Computed values

| Formula | System | Theory | Remark | Molecular adsorption energy (negative if bound) [eV] |
|---|---|---|---|---|
| H-terminated Si(100)-(2×1), one H per surface dimer atom | trimethoxy(propyl)silane adsorbed, surface cell area 1.18 nm² | rev-vdW-DF2//r2SCAN+rVV10 | not checked against measurements | -0.50 |
| Cu2O(100) with 5.6 bridging OH per nm² (a model of copper's native oxide) | bis(ethylcyclopentadienyl)ruthenium adsorbed on a full inhibitor layer of butanethiol (bound by BuSH + OH* → C4H9S* + H2O; 5.6 per nm²), less one molecule per cell,, 1.43 nm² cell | rev-vdW-DF2//r2SCAN+rVV10 | not checked against measurements | -0.61 |
| H-terminated Ge(100)-(2×1), one H per surface dimer atom | GeCl4 adsorbed, surface cell area 1.28 nm² | optB88-vdW//r2SCAN+rVV10 | not checked against measurements | -0.46 |
| clean TiN(100) surface | trimethylaluminium adsorbed, surface cell area 1.16 nm² | rev-vdW-DF2//r2SCAN+rVV10 | not checked against measurements | -1.80 |
| Ru (0001), bare | tricarbonyl(trimethylenemethane)ruthenium adsorbed on a full inhibitor layer of butanethiol (bound by BuSH → C4H9S* + ½ H2; 5.7 per nm²), surface cell area 1.57 nm² | optB88-vdW//r2SCAN+rVV10 | not checked against measurements | -0.50 |
| a-Al$_2$O$_3$ with a surface OH coverage of 7.2 per nm² | tricarbonyl(trimethylenemethane)ruthenium adsorbed on a full inhibitor layer of acetic acid (bound by AcOH + OH* → C2H3O2* + H2O; 5.4 per nm²), surface cell area 1.11 nm² | ωB97M-V//r2SCAN+rVV10 | not checked against measurements; one patch of a glass that a learned potential made; the reference layer relaxed to a lower form; the slab has a lower form | -0.60 |
| bare C54-TiSi2(001) | tricarbonyl(trimethylenemethane)ruthenium adsorbed on a full inhibitor layer of pyridine (bound by pyridine → C5H4N* + H*; 3.8 per nm²), less one molecule per cell,, 1.57 nm² cell | rev-vdW-DF2//r2SCAN+rVV10 | not checked against measurements; the slab has a lower form | -0.57 |
| a-HfO$_2$ with a surface OH coverage of 6.7 per nm² | trichloro(cyclopentadienyl)hafnium adsorbed on a full inhibitor layer of bis(dimethylamino)dimethylsilane (bound by SiMe2(NMe2)2 + H* → SiC4H12N* + C2H7N; 1.7 per nm²), surface cell area 1.19 nm² | ωB97M-V//r2SCAN+rVV10 | not checked against measurements; one patch of a glass that a learned potential made | -0.65 |
| bare Si0.5Ge0.5(100), with buckled dimers (p(2×2)) | AsH3 adsorbed, 1.22 nm² cell | rev-vdW-DF2//r2SCAN+rVV10 | not checked against measurements; one random arrangement of the alloy | -0.77 |
| a-SiO$_2$ with a surface OH coverage of 4.1 per nm² | bis(acetylacetonato)dicarbonylruthenium adsorbed on a full inhibitor layer of bis(dimethylamino)dimethylsilane (bound by SiMe2(NMe2)2 + H* → SiC4H12N* + C2H7N; 2.1 per nm²), less one molecule per cell,, surface cell area 1.45 nm² | optB88-vdW//r2SCAN+rVV10 | not checked against measurements; one patch of a glass that a learned potential made; the reference layer relaxed to a lower form; the slab has a lower form | -1.54 |
| W (110), bare | (tert-butylimido)tris(dimethylamido)tantalum adsorbed, surface cell area 1.13 nm² | r2SCAN+rVV10 | - | -4.60 |
| amorphous TiO2 with 4.1 OH per nm² | Hf(NO3)4 adsorbed, 1.46 nm² cell | HSE06-D3(BJ)//r2SCAN+rVV10 | not checked against measurements; one patch of a glass that a learned potential made | -1.73 |